Calculated properties

crystal & case & theory & result \\
\hline
clean (110) facet of W & reaction Hthd → C11H19O2* + H* (in which further bonds part too; Hthd = 2,2,6,6-tetramethyl-3,5-heptanedione (enol)), surface cell area 1.48 nm² & r²SCAN+rVV10 & QTAIM charge of the reacting W atom at the transition state 0.31 e; QTAIM charge of the reacting C atom at the transition state -0.25 e; QTAIM charge of the reacting H atom at the transition state -0.17 e \\
bare Ru(0001) & reaction WCl5 → WCl3* + Cl* + Cl* (in which further bonds part too), 1.01 nm² cell & r²SCAN+rVV10 & QTAIM charge of the reacting W atom at the transition state 1.61 e; QTAIM charge of the reacting Cl atom at the transition state -0.50 e \\
pristine monoclinic WO3(001) & etch step HF(g) → F (on 1 W) + H (on 1 O) (HF splitting its H-F bond, starting over W and O), 1.08 nm² supercell & r²SCAN+rVV10 & Bader atomic charge of the reacting tungsten atom in the transition-state structure 3.17 e; Bader atomic charge of the reacting oxygen atom in the transition-state structure -1.20 e; Bader atomic charge of the reacting fluorine atom in the transition-state structure -0.71 e; Bader atomic charge of the reacting hydrogen atom in the transition-state structure 0.67 e \\